{"compound": "rocksalt thulium monotelluride", "system": "4f electrons in the valence", "method": "DFT-HSE06", "Tm spin moment [Bohr magnetons]": 1.02}